Relaxed structures from a DFT study of interstitial Na at the Si core of the 90° Shockley partial in SiC (F-43m)

They can include metastable forms and reference structures, such as a clean host or a free molecule. Learned potentials proposed many of the starting structures, and made any amorphous part.

The defect in the dipole's cell (C288NaSi288, charge -1), relaxed in r2SCAN:
577
Lattice="15.0888 -15.1411 0.0158 16.9147 15.1411 -0.0209 0 0 12.3218" pbc="T T T"
Si 17.448 -12.282 0.011
C 12.051 -10.419 0.01
Si 13.832 -9.78 0.009
C 8.44 -7.889 0.017
C 13.82 -7.888 0.007
Si 15.604 -7.253 0.006
C 15.643 -5.366 0.006
C 20.923 -5.378 0.006
Si 22.695 -4.783 0.022
Si 6.578 -4.732 0.013
Si 12.1 -4.739 0.008
Si 17.429 -4.73 0.003
C 22.751 -2.9 0.024
C 27.842 -2.919 0.007
C 6.457 -2.839 0.017
C 12.236 -2.847 0.018
C 17.542 -2.843 0.002
Si 2.861 -2.198 0.012
Si 14.071 -2.199 0.01
C 2.601 -0.31 0.034
C 14.329 -0.313 0.012
Si 0.798 0.321 0.004
Si 16.123 0.327 -0.004
Si 6.012 0.367 0.028
C 16.295 2.216 0
C 27.264 2.155 0.005
C 11.098 2.39 0
Si 18.093 2.844 -0.004
Si 29.038 2.828 -0.007
Si 12.862 2.92 0.001
C 18.16 4.736 0.001
C 23.55 4.68 0.029
C 12.88 4.778 0.006
Si 25.349 5.326 0.005
Si 14.644 5.383 0.003
Si 19.953 5.351 0.005
C 9.338 7.243 -0.003
C 14.639 7.259 0.006
C 19.964 7.25 0.002
Si 11.104 7.852 0.019
Si 16.403 7.888 0
Si 21.75 7.875 0.007
C 11.079 9.714 0.047
C 16.36 9.775 -0.004
C 21.715 9.776 -0.004
Si 12.825 10.353 0.005
Si 18.123 10.406 -0.007
C 18.021 12.297 -0.015
Si 14.466 12.906 -0.018
Si 23.541 2.755 0.065
Si 24.519 -2.324 0.171
Si 11.066 0.58 0.215
C 25.057 -0.501 0.605
Si 8.819 0.511 1.164
C 26.589 -0.496 1.316
C 13.047 -12.938 1.546
Si 14.807 -12.295 1.55
C 14.734 -10.409 1.548
C 20.026 -10.365 1.53
Si 16.5 -9.769 1.547
C 11.128 -7.895 1.548
C 16.487 -7.885 1.545
C 21.772 -7.88 1.537
Si 18.256 -7.245 1.543
C 18.289 -5.367 1.543
C 7.543 -5.307 1.547
Si 9.366 -4.684 1.512
Si 14.774 -4.731 1.547
Si 20.062 -4.748 1.546
C 20.15 -2.867 1.54
C 9.393 -2.752 1.454
Si 11.351 -2.155 1.524
Si 16.708 -2.201 1.544
C 22.175 -0.381 1.491
C 16.956 -0.316 1.531
Si 18.773 0.314 1.499
Si 30.166 0.31 1.511
C 3.253 2.229 1.533
C 13.666 2.225 1.544
C 18.971 2.203 1.53
C 8.458 2.323 1.457
Si 20.799 2.805 1.534
Si 4.973 2.909 1.517
Si 15.446 2.853 1.543
Si 10.208 2.964 1.535
C 15.504 4.74 1.543
C 20.85 4.71 1.543
C 26.243 4.662 1.539
C 10.222 4.805 1.54
Si 6.692 5.407 1.508
Si 11.997 5.385 1.546
Si 17.283 5.368 1.542
C 22.665 7.248 1.549
C 17.292 7.26 1.541
Si 13.75 7.873 1.548
Si 19.071 7.887 1.541
C 13.712 9.749 1.549
C 19.035 9.785 1.536
Si 15.46 10.393 1.537
Si 20.811 10.423 1.538
C 15.365 12.279 1.524
Si 17.101 12.928 1.524
C 16.879 14.82 1.519
Si 11.128 -9.808 1.551
Si 12.928 -7.261 1.551
Si 23.543 -7.291 1.55
Si 7.542 -7.242 1.559
C 12.968 -5.364 1.552
C 23.539 -5.445 1.559
Si 25.288 -4.838 1.625
C 3.804 -2.819 1.56
C 14.894 -2.841 1.555
Si 21.922 -2.269 1.554
Si 26.962 -2.331 1.554
Si 5.576 -2.15 1.584
C 5.308 -0.261 1.618
C 11.807 -0.297 1.629
Si 3.461 0.343 1.567
Si 13.555 0.331 1.576
Si 26.264 2.726 1.552
Si 22.654 5.325 1.568
C 11.99 7.246 1.557
C 25.261 -2.996 1.715
C 24.384 2.107 1.657
Si 23.92 0.232 1.869
C 9.108 -0.279 2.887
Si 8.599 -2.11 3.029
C 29.273 -0.339 3.01
Si 21.343 0.271 3.02
Si 27.397 0.263 2.963
Si 7.58 2.949 3.011
C 7.579 4.802 3.04
C 15.709 -12.928 3.088
Si 17.457 -12.284 3.091
C 12.047 -10.426 3.088
C 17.391 -10.402 3.085
Si 13.83 -9.784 3.087
Si 19.144 -9.756 3.08
C 8.441 -7.888 3.097
C 13.821 -7.893 3.087
C 19.127 -7.886 3.081
Si 15.604 -7.255 3.084
Si 20.89 -7.269 3.079
Si 10.236 -7.237 3.085
C 15.644 -5.369 3.085
C 20.9 -5.414 3.084
C 10.257 -5.311 3.072
Si 22.665 -4.843 3.092
Si 12.081 -4.711 3.086
Si 17.429 -4.73 3.083
Si 6.649 -4.644 3.095
C 22.675 -3.018 3.089
C 27.845 -2.905 3.102
C 12.165 -2.809 3.094
C 17.541 -2.848 3.082
C 6.637 -2.671 3.092
Si 2.853 -2.2 3.092
Si 14.039 -2.192 3.093
Si 19.327 -2.219 3.078
C 2.611 -0.309 3.089
C 14.328 -0.313 3.123
C 19.556 -0.332 3.058
Si 0.811 0.322 3.071
Si 16.129 0.322 3.091
Si 10.884 0.352 3.108
C 11.023 2.242 3.062
C 16.299 2.213 3.081
C 21.664 2.159 3.097
C 27.24 2.16 3.065
C 5.823 2.35 3.063
Si 18.098 2.842 3.075
Si 29.026 2.817 3.06
Si 12.805 2.856 3.079
C 12.852 4.737 3.084
C 18.166 4.737 3.079
C 23.548 4.681 3.129
Si 25.35 5.324 3.086
Si 9.343 5.404 3.076
Si 14.627 5.363 3.083
Si 19.961 5.357 3.083
C 14.63 7.245 3.085
C 9.336 7.254 3.083
C 19.977 7.265 3.08
Si 11.107 7.847 3.103
Si 16.398 7.88 3.081
Si 21.77 7.9 3.085
C 11.088 9.699 3.13
C 16.357 9.769 3.077
C 21.759 9.827 3.075
Si 12.824 10.356 3.095
Si 18.119 10.403 3.075
C 18.016 12.294 3.066
Si 14.46 12.915 3.056
Si 6.01 0.498 3.211
Si 23.531 2.757 3.186
Si 24.355 -2.348 3.267
C 23.849 -0.515 3.73
Si 8.111 0.508 4.243
C 22.311 -0.501 4.405
C 26.733 -0.383 4.548
C 8.44 2.319 4.545
C 13.033 -12.942 4.621
Si 14.801 -12.301 4.626
C 14.731 -10.413 4.627
C 20.026 -10.362 4.627
Si 11.146 -9.784 4.629
Si 16.498 -9.772 4.625
C 11.138 -7.879 4.623
C 16.485 -7.889 4.624
C 21.775 -7.879 4.62
Si 12.932 -7.251 4.623
Si 23.544 -7.281 4.638
Si 7.543 -7.236 4.638
Si 18.253 -7.25 4.621
C 12.97 -5.357 4.62
C 18.285 -5.375 4.623
C 23.541 -5.428 4.645
C 7.548 -5.303 4.633
Si 20.056 -4.761 4.622
Si 9.364 -4.67 4.622
Si 14.775 -4.731 4.624
C 20.137 -2.89 4.62
C 3.802 -2.831 4.624
C 14.89 -2.846 4.624
C 9.402 -2.738 4.621
Si 21.905 -2.325 4.612
Si 26.956 -2.274 4.632
Si 16.704 -2.202 4.62
Si 5.57 -2.147 4.63
C 16.956 -0.318 4.625
Si 3.411 0.336 4.643
Si 13.458 0.339 4.648
Si 18.753 0.317 4.606
Si 30.145 0.307 4.569
C 3.25 2.229 4.619
C 13.647 2.222 4.622
C 18.959 2.208 4.618
Si 15.436 2.846 4.619
Si 20.78 2.821 4.622
Si 26.334 2.805 4.637
Si 4.975 2.912 4.615
Si 10.2 2.901 4.6
C 15.499 4.736 4.622
C 20.844 4.722 4.628
C 26.277 4.708 4.622
C 10.217 4.766 4.61
Si 22.648 5.339 4.649
Si 6.696 5.403 4.591
Si 11.989 5.368 4.627
Si 17.281 5.364 4.619
C 11.987 7.234 4.638
C 17.291 7.257 4.62
C 22.665 7.259 4.63
Si 13.748 7.864 4.627
Si 19.071 7.884 4.62
C 13.713 9.739 4.628
C 19.035 9.78 4.614
Si 15.459 10.393 4.616
Si 20.813 10.419 4.614
C 15.363 12.284 4.602
Si 17.101 12.929 4.602
C 16.879 14.822 4.583
Si 25.297 -4.827 4.684
C 25.276 -2.976 4.74
Si 11.302 -2.157 4.653
C 5.159 -0.282 4.678
C 11.587 -0.271 4.701
C 24.556 2.14 4.742
Si 24.986 0.259 4.954
C 7.824 -0.281 5.961
Si 21.517 0.261 6.049
C 10.271 -5.332 6.15
Si 8.323 -2.139 6.092
C 19.647 -0.336 6.102
C 29.356 -0.342 6.125
Si 27.562 0.262 6.081
C 21.695 2.16 6.138
C 5.87 2.26 6.142
Si 7.587 2.935 6.098
C 7.577 4.791 6.126
Si 9.345 5.389 6.147
C 18.024 12.297 6.145
Si 14.465 12.905 6.143
C 15.702 -12.928 6.167
Si 17.449 -12.282 6.167
C 12.052 -10.419 6.17
C 17.39 -10.397 6.165
Si 13.832 -9.78 6.168
Si 19.141 -9.736 6.157
C 8.442 -7.884 6.177
C 13.821 -7.889 6.164
C 19.132 -7.866 6.161
Si 15.605 -7.254 6.165
Si 10.239 -7.246 6.163
Si 20.9 -7.248 6.159
C 15.645 -5.368 6.164
C 20.924 -5.378 6.166
Si 22.695 -4.783 6.183
Si 6.6 -4.699 6.172
Si 12.093 -4.72 6.16
Si 17.43 -4.731 6.162
C 22.752 -2.9 6.185
C 27.842 -2.919 6.168
C 6.524 -2.803 6.168
C 12.2 -2.83 6.159
C 17.544 -2.845 6.159
Si 2.866 -2.198 6.17
Si 14.043 -2.2 6.161
Si 19.338 -2.216 6.152
C 2.603 -0.31 6.186
C 14.309 -0.316 6.165
Si 0.799 0.321 6.161
Si 16.11 0.325 6.152
Si 6.046 0.365 6.17
C 16.289 2.214 6.159
C 27.264 2.155 6.166
C 11.076 2.34 6.156
Si 18.089 2.843 6.156
Si 23.542 2.756 6.226
Si 29.038 2.828 6.153
Si 12.834 2.895 6.162
C 18.16 4.737 6.162
C 23.551 4.683 6.19
C 12.87 4.762 6.167
Si 25.35 5.33 6.166
Si 14.636 5.374 6.164
Si 19.954 5.355 6.166
C 9.338 7.242 6.158
C 14.637 7.254 6.167
C 19.968 7.255 6.163
Si 11.104 7.85 6.18
Si 16.402 7.885 6.161
Si 21.757 7.886 6.168
C 11.079 9.713 6.208
C 16.361 9.774 6.156
C 21.73 9.791 6.157
Si 12.824 10.353 6.166
Si 18.124 10.406 6.153
Si 24.52 -2.324 6.332
Si 10.925 0.491 6.3
C 25.057 -0.501 6.766
Si 8.822 0.503 7.323
C 26.589 -0.496 7.477
C 9.412 -2.738 7.61
C 8.449 2.32 7.626
C 13.047 -12.938 7.706
Si 14.807 -12.295 7.709
C 14.734 -10.409 7.707
C 20.024 -10.359 7.685
Si 11.128 -9.808 7.71
Si 16.5 -9.769 7.706
C 11.129 -7.895 7.705
C 16.487 -7.886 7.705
C 21.771 -7.877 7.696
Si 12.929 -7.262 7.705
Si 23.543 -7.291 7.71
Si 7.544 -7.237 7.719
Si 18.256 -7.245 7.702
C 12.97 -5.366 7.7
C 18.289 -5.368 7.703
C 23.539 -5.444 7.72
C 7.548 -5.301 7.709
Si 9.369 -4.672 7.67
Si 14.776 -4.733 7.702
Si 20.062 -4.748 7.706
C 20.15 -2.867 7.7
C 3.816 -2.815 7.715
C 14.896 -2.843 7.699
Si 21.922 -2.269 7.714
Si 26.962 -2.331 7.715
Si 5.598 -2.15 7.724
Si 11.348 -2.159 7.679
Si 16.708 -2.202 7.697
C 22.176 -0.38 7.651
C 11.777 -0.304 7.747
C 16.956 -0.317 7.683
Si 3.457 0.345 7.713
Si 13.53 0.328 7.721
Si 18.773 0.314 7.656
Si 30.166 0.31 7.671
C 3.25 2.23 7.688
C 13.659 2.221 7.703
C 18.971 2.203 7.689
Si 26.264 2.726 7.713
Si 15.44 2.85 7.701
Si 20.799 2.806 7.694
Si 4.967 2.917 7.665
Si 10.205 2.95 7.684
C 15.502 4.738 7.704
C 20.851 4.712 7.704
C 26.243 4.663 7.699
C 10.221 4.796 7.699
Si 22.655 5.328 7.729
Si 6.69 5.412 7.661
Si 11.995 5.38 7.706
Si 17.282 5.367 7.702
C 11.989 7.242 7.718
C 17.292 7.26 7.702
C 22.667 7.252 7.71
Si 13.749 7.871 7.708
Si 19.072 7.889 7.701
C 13.711 9.748 7.709
C 19.038 9.787 7.696
Si 15.46 10.393 7.697
Si 20.816 10.426 7.695
C 15.366 12.279 7.684
Si 17.102 12.928 7.683
C 16.88 14.82 7.677
Si 25.288 -4.838 7.786
C 5.311 -0.261 7.755
C 24.384 2.107 7.817
C 25.261 -2.996 7.876
Si 23.92 0.233 8.03
C 9.072 -0.262 9.072
Si 27.397 0.263 9.124
C 15.708 -12.927 9.248
C 12.047 -10.427 9.248
C 17.39 -10.402 9.246
Si 13.83 -9.784 9.247
Si 19.142 -9.753 9.239
C 13.821 -7.893 9.245
C 19.127 -7.885 9.242
Si 15.604 -7.256 9.244
Si 20.89 -7.268 9.24
Si 10.238 -7.243 9.242
C 15.644 -5.368 9.244
C 20.9 -5.413 9.245
C 10.262 -5.319 9.227
Si 12.092 -4.734 9.237
Si 17.429 -4.73 9.243
C 12.211 -2.836 9.224
C 17.54 -2.847 9.24
Si 2.855 -2.2 9.246
Si 14.068 -2.193 9.241
Si 19.326 -2.219 9.237
Si 8.573 -2.141 9.167
C 2.612 -0.307 9.244
C 19.555 -0.332 9.217
C 29.274 -0.339 9.171
Si 0.811 0.323 9.229
Si 16.134 0.323 9.241
Si 21.343 0.271 9.18
Si 10.924 0.375 9.229
C 11.028 2.25 9.222
C 16.302 2.214 9.238
C 27.24 2.16 9.225
C 5.8 2.372 9.219
Si 18.099 2.842 9.234
Si 29.027 2.817 9.22
Si 12.812 2.86 9.239
Si 7.564 2.973 9.158
C 12.854 4.739 9.246
C 18.166 4.738 9.239
C 7.574 4.816 9.198
Si 25.35 5.323 9.246
Si 9.343 5.404 9.233
Si 14.629 5.364 9.244
Si 19.961 5.356 9.243
C 14.631 7.246 9.246
C 9.337 7.254 9.243
C 19.977 7.264 9.241
Si 16.398 7.881 9.241
Si 21.769 7.898 9.246
C 16.357 9.77 9.237
C 21.756 9.825 9.236
Si 18.12 10.404 9.234
C 18.018 12.294 9.224
Si 14.46 12.915 9.216
Si 17.455 -12.283 9.25
C 8.441 -7.89 9.256
Si 22.665 -4.842 9.253
Si 6.645 -4.652 9.255
C 22.675 -3.018 9.25
C 27.845 -2.905 9.263
C 6.629 -2.677 9.253
C 14.337 -0.312 9.263
Si 5.924 0.517 9.343
C 21.664 2.159 9.257
Si 23.531 2.757 9.346
C 23.547 4.68 9.289
Si 11.107 7.847 9.263
C 11.088 9.699 9.29
Si 12.824 10.356 9.255
Si 24.354 -2.347 9.428
C 23.848 -0.515 9.891
Si 7.952 0.588 10.326
C 22.31 -0.501 10.566
C 26.733 -0.383 10.709
Si 30.146 0.308 10.73
C 8.42 2.339 10.701
C 16.882 14.823 10.744
C 13.033 -12.941 10.782
Si 14.801 -12.301 10.788
C 14.73 -10.412 10.788
C 20.023 -10.357 10.79
Si 11.146 -9.786 10.79
Si 16.498 -9.772 10.787
C 11.138 -7.882 10.784
C 16.484 -7.888 10.786
C 21.774 -7.876 10.781
Si 12.933 -7.257 10.784
Si 23.544 -7.28 10.798
Si 7.538 -7.247 10.798
Si 18.253 -7.249 10.783
C 12.973 -5.362 10.782
C 18.284 -5.374 10.785
C 23.541 -5.427 10.806
C 7.538 -5.319 10.795
Si 20.056 -4.761 10.783
Si 25.297 -4.827 10.845
Si 9.361 -4.705 10.779
Si 14.778 -4.732 10.786
C 20.136 -2.89 10.782
C 3.792 -2.835 10.782
C 9.377 -2.808 10.778
C 14.9 -2.845 10.785
Si 21.904 -2.325 10.773
Si 26.956 -2.274 10.793
Si 5.55 -2.15 10.783
Si 11.452 -2.232 10.791
Si 16.71 -2.201 10.781
C 5.139 -0.282 10.84
C 16.957 -0.316 10.783
Si 3.394 0.336 10.808
Si 13.511 0.347 10.8
Si 18.754 0.318 10.765
C 3.243 2.23 10.782
C 13.662 2.231 10.782
C 18.96 2.208 10.778
Si 20.78 2.82 10.782
Si 26.334 2.804 10.798
Si 4.963 2.921 10.78
Si 10.196 2.904 10.756
Si 15.448 2.852 10.778
C 15.505 4.74 10.782
C 20.843 4.72 10.788
C 26.277 4.707 10.782
C 10.214 4.767 10.77
Si 22.646 5.335 10.809
Si 6.692 5.408 10.754
Si 11.99 5.372 10.787
Si 17.284 5.366 10.78
C 11.986 7.236 10.799
C 17.291 7.258 10.781
C 22.661 7.252 10.791
Si 13.749 7.866 10.788
Si 19.07 7.883 10.781
C 13.714 9.741 10.788
C 19.031 9.779 10.774
Si 15.459 10.394 10.776
Si 20.806 10.414 10.773
C 15.364 12.284 10.762
Si 17.102 12.93 10.762
C 25.276 -2.976 10.901
C 11.691 -0.256 10.853
C 24.555 2.139 10.902
Si 24.986 0.258 11.115
Na 9.65 -0.709 11.211
C 7.759 -0.281 12.133
Si 21.516 0.261 12.211
Si 27.563 0.262 12.242
C 15.702 -12.928 12.331
C 17.39 -10.397 12.328
Si 19.141 -9.736 12.324
C 19.132 -7.867 12.324
Si 10.24 -7.254 12.326
Si 20.901 -7.249 12.323
C 10.273 -5.343 12.314
Si 8.216 -2.247 12.315
Si 19.338 -2.216 12.314
C 19.645 -0.336 12.264
C 29.357 -0.342 12.286
C 21.694 2.159 12.299
C 5.863 2.261 12.304
Si 7.578 2.943 12.263
C 7.575 4.795 12.289
Si 9.343 5.391 12.309
